At the r²SCAN level, a neutral Pt monovacancy (VPt) (site 2 of 4) in Pd<sub>2</sub>Pt<sub>9</sub>Sb (P4/mmm) (24-atom cell, from the pure elements) shows a formation energy of 0.9 eV.
At the LDA level, a neutral Pb monovacancy (VPb) in PbSe<sub>3</sub> (Pnma) (32-atom cell, Pb-rich) (remark: doubtful: it includes the strain energy of another functional's geometry) shows a formation energy of 2.1 eV.